First-principles data

V2WP3 in Pmc21 was studied in r2SCAN, where its mean Bader basin volume (V) equals 9.6 Å³, its mean Bader basin volume (W) equals 14.0 Å³ and its mean Bader basin volume (P) equals 16.4 Å³.
O₄SrY₂ in Pnma, no. 62 was studied in r2SCAN, where its mean Bader basin volume (Sr) equals 16.4 Å³, its mean Bader basin volume (Y) equals 12.4 Å³ and its mean Bader basin volume (O) equals 15.3 Å³.
Within r2SCAN, Ti2Fe2Pt2GaAl in P-4m2 is found to have a mean Bader basin volume (Ti) of 9.2 Å³, a mean Bader basin volume (Fe) of 13.8 Å³, a mean Bader basin volume (Pt) of 23.3 Å³, a mean Bader basin volume (Ga) of 12.6 Å³ and a mean Bader basin volume (Al) of 6.2 Å³.
Within r2SCAN, Al₃Mg₃NiSi₂ in P6̄2m, no. 189 is found to have a mean Bader basin volume (Mg) of 6.0 Å³, a mean Bader basin volume (Ni) of 30.1 Å³, a mean Bader basin volume (Al) of 10.3 Å³ and a mean Bader basin volume (Si) of 34.4 Å³.
Within r2SCAN, BaCd₂F₈Pb in I4̄m2, no. 119 is found to have a mean Bader basin volume (Ba) of 22.8 Å³, a mean Bader basin volume (Pb) of 20.6 Å³, a mean Bader basin volume (Cd) of 14.6 Å³ and a mean Bader basin volume (F) of 14.1 Å³.
Within r2SCAN, BrO₄Yb₃ in Cmcm, no. 63 is found to have a mean Bader basin volume (Yb) of 13.1 Å³, a mean Bader basin volume (O) of 14.7 Å³ and a mean Bader basin volume (Br) of 32.8 Å³.
Fe5Sn in C2/m was studied in r2SCAN, where its mean Bader basin volume (Fe) equals 12.3 Å³ and its mean Bader basin volume (Sn) equals 17.1 Å³.
Within r²SCAN+U, CeO₁₂Pu₃Tl₄ in C2/m, no. 12 is found to have a mean Bader basin volume (Tl) of 25.0 Å³, a mean Bader basin volume (Ce) of 15.5 Å³, a mean Bader basin volume (Pu) of 14.2 Å³ and a mean Bader basin volume (O) of 13.6 Å³.
Within r2SCAN, GeZr in Fm3̄m, no. 225 is found to have a mean Bader basin volume (Zr) of 15.0 Å³ and a mean Bader basin volume (Ge) of 25.9 Å³.
F₅HgMgNa in C2/c, no. 15 was studied in r2SCAN, where its mean Bader basin volume (Na) equals 9.2 Å³, its mean Bader basin volume (Mg) equals 4.4 Å³, its mean Bader basin volume (Hg) equals 20.4 Å³ and its mean Bader basin volume (F) equals 16.3 Å³.
Within r2SCAN, AgCa₂Ir in P4/mmm, no. 123 is found to have a mean Bader basin volume (Ca) of 13.4 Å³, a mean Bader basin volume (Ir) of 30.4 Å³ and a mean Bader basin volume (Ag) of 30.9 Å³.
GaGe₄Pd₃Y₂ in P4̄m2, no. 115 was studied in r2SCAN, where its mean Bader basin volume (Y) equals 15.9 Å³, its mean Bader basin volume (Pd) equals 20.6 Å³, its mean Bader basin volume (Ga) equals 15.4 Å³ and its mean Bader basin volume (Ge) equals 18.5 Å³.